Computed values

Crystal & Space group & Case & Theory & Remark & Result \\
\hline
Sr7Hf(BO3)6 & R-3 & La on Sr's site, site 3a at 0 0 0, in the growth that favours it most & r²SCAN with HSE06 band edges & further charges may be stable & formation energy with Fermi level in mid gap -0.49 eV \\
orthorhombic iron disulphide & - & O-on-S substitution & r²SCAN with HSE06 band edges & - & transition level above valence band (+1/0) 0.39 eV; transition level below conduction band (+1/0) 1.85 eV; transition level above valence band (0/-1) 1.74 eV; transition level below conduction band (0/-1) 0.50 eV; transition level above valence band (-1/-2) 2.01 eV; transition level below conduction band (-1/-2) 0.22 eV \\
V3Co & Pm-3n & (111) surface, ending in half a plane of Co over 3 V & r²SCAN & - & tensile surface stress averaged over directions 3.0 N/m \\
NaCl-type americium antimonide & - & - & r²SCAN+rVV10 & - & nearest neighbours (Am–Sb) 3.17 Å \\
Li2CN2 & I4/mmm & N vacancy, in the growth that favours it most & r²SCAN with HSE06 band edges & - & formation energy with Fermi level at valence band top (charge +1) -1.58 eV; formation energy with Fermi level at valence band top (charge 0) 2.09 eV; formation energy with Fermi level at valence band top (charge -1) 6.80 eV \\
(100) Ba1 Cu2 O2 surface & I4$_{1}$/amd, tetragonal & top layer half a layer of Cu, then BaCuO$_{2}$ & r²SCAN & - & outer atoms move out from slab middle (Cu) -1.01 Å \\
(001) Au1 In1 Sr1 surface & Pnma, orthorhombic & top layer In, then Au & r²SCAN & - & outer atoms move out from slab middle (In) 0.04 Å \\
beta-silicon nitride & P6$_{3}$/m, hexagonal & Si on the N site, 2c site (1/3, 2/3, 0.25) & r²SCAN with HSE06 band edges & further charges may be stable & unpaired electrons (charge +3) 0.00; unpaired electrons (charge +2) 1; unpaired electrons (charge +1) 0.00; unpaired electrons (charge 0) 1; unpaired electrons (charge -1) 0.00 \\
BaSr2Zn2Si2 & R-3m & - & r²SCAN+rVV10 & - & calculated layer band gap 0.00 eV \\
half-Heusler TaRuSb & - & Ge-on-Sb substitution, Δμ at the growth limit of lowest defect ΔH$_{f}$ & r²SCAN with HSE06 band edges & - & formation energy with Fermi level in mid gap 0.41 eV \\
CaSn2F6 & P-1 & In on Sn's site, site 2i at 0.49 0.24 0.13 & r²SCAN+rVV10 with HSE06 band edges & - & zero phonon line (electron capture at charge 0) 2.53 eV; relaxation energy (electron capture at charge 0) 1.23 eV; mean phonon energy (electron capture at charge 0) 38 meV; lower bound on the Huang Rhys factor (electron capture at charge 0) 32.4; classical barrier to nonradiative capture (electron capture at charge 0) 0.35 eV; emission peak if radiative (electron capture at charge 0) 1.30 eV \\
SrCF & C2/m & interstitial H & HSE & - & transition level above valence band (+1/-1) 3.39 eV; transition level below conduction band (+1/-1) 1.62 eV \\
Ca5 P8 & C2/m, monoclinic & H interstitial defect, Δμ at the growth limit of lowest defect ΔH$_{f}$ & r²SCAN with HSE06 band edges & - & formation energy with Fermi level in mid gap 1.13 eV \\
(001) Ca1 O6 Sr2 Te1 surface & P2$_{1}$/c, monoclinic & top layer O, then 2 Sr, from the bulk band edges & HSE & - & ionization energy 5.6 eV \\
monoclinic zirconium oxide & - & Ti-on-Zr substitution & PBE0 & - & transition level above valence band (+1/0) 0.78 eV; transition level above valence band (0/-1) 4.09 eV; transition level above valence band (-1/-2) 5.51 eV \\
(100) Co1 O6 Ru1 Sr3 surface & C2/c, monoclinic & top layer O, then Sr, from the bulk band edges & r²SCAN+U & - & ionization energy 4.0 eV \\
beryllium hypophosphite (Be(H$_{2}$PO$_{2}$)$_{2}$) & P4$_{1}$2$_{1}$2, tetragonal & (001) slab, top layer H, then P, from the bulk band edges & HSE & - & electron affinity -0.3 eV \\
Fe5C2 & C2/c & (001) surface, ending in FeC over Fe & r²SCAN & - & tensile surface stress averaged over directions 2.1 N/m \\
B1 Lu1 Ni4 & P6/mmm, hexagonal & dilute Cu impurity & r²SCAN & it replaces Ni; with a chemical potential of -0.3 eV for the replaced atom & heat of solution from its element -0.35 eV \\
(01$\bar{1}$2) Al8 Ca3 Sc1 surface & R3m, rhombohedral & top layer 6 Al, then CaSc & r²SCAN & - & work function 4.3 eV \\
(10$\bar{1}$2) Au1 Cu1 Ga2 O4 surface & P$\bar{6}$m2, hexagonal & top layer half a layer of O, then CuO, from the bulk band edges & HSE & - & electron affinity 4.3 eV \\
(310) Cd2 Mg1 S1 Se2 surface & Cmc2$_{1}$, orthorhombic & top layer CdSe, then MgCdSeS, from the bulk band edges & HSE & - & electron affinity 4.2 eV \\
(100) Al2 Ge4 Sr3 surface & C2/m, monoclinic & top layer SrGe, then AlGe & r²SCAN & - & work function 3.3 eV \\
(10$\bar{1}$) Ag2 F6 Ni1 Sr1 surface & P2$_{1}$/c, monoclinic & top layer F, then F, F and Ag & r²SCAN+U & - & outer atoms move out from slab middle (F) -0.43 Å \\